- Ba2Zn2Sb2O (space group P63/mmc), holes: r2SCAN with spin–orbit coupling (remark: The undoped crystal's own electrons and holes change the coefficient by 10 μV/K or more up to 10¹⁹ per cm³ at 900 K, and the second set's often at heavier doping and lower temperature too. Those values hang on the gap, and on giving electrons and holes the same relaxation time. r2SCAN usually makes a gap too narrow. HSE06 gives these bands a gap of 0.85 eV) maximum PF/τ at 300 K with a Seebeck coefficient of at least 100 μV/K in magnitude 1.8 ×10¹⁰ W/(m K² s)
- Mg1 Pt1 Zn1 (space group Cmcm): r2SCAN meta-GGA electric field gradient Vzz at Pt 11.5 ×10²¹ V/m², Pt-site field-gradient asymmetry parameter 0.74
- Al2 Fe3 La1 (space group P6/mmm): r2SCAN with spin–orbit coupling Fe orbital moment for magnetization along the c axis 0.050 Bohr magnetons, orbital moment per Fe atom (M ∥ a) 0.059 Bohr magnetons
- Ti5TaCo6 (space group Immm): r2SCAN meta-GGA spin wave stiffness D 783 meV Å², exchange stiffness constant 12 pJ/m
- Au1 V1 Zn1 (space group Cmcm): r2SCAN meta-GGA electric field gradient Vzz at Au -16.0 ×10²¹ V/m², Au-site field-gradient asymmetry parameter 0.60
- Ba1 Hf1 Se3 (space group P-1): r2SCAN+rVV10 shifted to the HSE06 gap direct absorption coefficient at 589 nm 7.7 per μm
- Ag2 Mn1 Se4 Si1 (space group I-42m): r2SCAN with spin–orbit coupling m_orb(Mn) for M ∥ [0 0.08 1] 0.016 Bohr magnetons, orbital moment per Mn atom (M ∥ a) 0.009 Bohr magnetons
- BGO (bismuth germanate), Bi interstitial, in the growth limit that most favours this defect: r2SCAN with HSE06 band edges formation energy at the VBM for charge state +1 0.87 eV
- L11 PtCu (space group R-3m): r2SCAN meta-GGA lowest plasmon excitation energy 23.90 eV
- Hf2 In3 Ir2 Zr1 (space group Amm2): r2SCAN meta-GGA electric field gradient Vzz at Hf 29.5 ×10²¹ V/m², Hf quadrupolar coupling magnitude 2403 MHz, highest Hf NQR frequency 511 MHz
- As2 Ca1 Co2 (space group I4/mmm): r2SCAN with spin–orbit coupling orbital moment per Co atom (M ∥ a) 0.028 Bohr magnetons
- Cr1 Ni2 (space group C2/m): r2SCAN with spin–orbit coupling m_orb(Cr) for M ∥ [−0.54 1 −0.55] 0.002 Bohr magnetons, m_orb(Cr) for M ∥ [0.47 1 −1] 0.004 Bohr magnetons